Computed values

GGA-PBEsol run on ordered ScTa₀.₅Nb₀.₅O₄(001) surface (Immm, no. 71), 3.4 Å film finished: CBM depth below vacuum = 4.25 eV
GGA-PBEsol run on TiNbO4 (I-4m2) finished: mean atomic volume = 12.1 Å³ per atom
GGA-PBE run on HfTaSe₄, chlorine atom occupying a selenium lattice site (Cl_Se) (next to 1 Hf and 2 Ta) in a sheet, under -3% of biaxial strain in its plane, 6.25% Cl finished: out-of-plane distance between the outermost atoms = 3.456 Å, avg. dopant–NN distance (3 neighbors) = 2.667 Å, relative change in area per atom = 0.000 %
LDA run on CsRbPdBrCl₅ (Imm2, no. 44) (remark: doubtful: it includes the strain energy of another functional's geometry) finished: mixing energy relative to CsRbPdCl₆ and CsRbPdBr₆ in the F-43m structure = 2.758 meV atom⁻¹